Simulation summary

Compound & System & Method & Remark & log₁₀ of the reaction probability per gas-surface collision at 300 °C, without blocking by the layer \\
\hline
decomposition of surface-bound CH3OH to surface-bound CH3O and H on Mo(110) with 1.7 coadsorbed C6H6 per nm² & slab cell with a surface area of 1.75 nm² & harmonic transition-state theory on rev-vdW-DF2 & this method missed its lab check on clean surfaces' barriers; any barrier to entering the layer is left out & 0.0 \\
the reaction Ru(CH2CHCH2)2(cod)* → Ru(CH2CHCH2)(CH2CHCH)(cod)* + H* on Ru(0001) precovered with 1.9 CH2CHCH2 per nm² & 1.59 nm² cell, cod: 1,5-cyclooctadiene & harmonic transition-state theory on RPBE//rev-vdW-DF2 & any barrier to entering the layer is left out; may be too fast, as any rise to the separated fragments isn't counted & -13.5 \\
the reaction CH3CH2OH* → CH3CH2O* + H* on Ir(111) precovered with 3.1 acac per nm² & 1.61 nm² cell, acac: acetylacetonate & harmonic transition-state theory on optB88-vdW//rev-vdW-DF2 & the same calculation in rev-vdW-DF2 missed its lab check on clean surfaces' barriers; the layer has a lower arrangement that the search missed; the layer rearranges into a lower form than its reference; the search may have missed a lower arrangement of the layer; any barrier to entering the layer is left out & -6.5 \\
CH3CH2OH(ads) → CH3CHOH(ads) + H(ads) on Me-amd-precovered (2.5 nm⁻²) Rh(111) & 1.57 nm² cell, Me-amd: N,N'-dimethylacetamidinate & harmonic transition-state theory on rev-vdW-DF2 & this method missed its lab check on clean surfaces' barriers; any barrier to entering the layer is left out & -2.7 \\
splitting of surface-bound SiH3N(CH3)2 into adsorbed SiH2N(CH3)2 and one hydrogen adatom on the silicon-terminated (110) face of Mo3Si precovered with 5.9 iodine atoms per square nanometer & slab cell with a surface area of 1.35 nm² & harmonic transition-state theory on RPBE//rev-vdW-DF2 & the layer rearranges into a higher form than its reference, and a lower one may exist; getting through the layer probably has a higher barrier; may be too fast, as any rise to the separated fragments isn't counted & -28.1 \\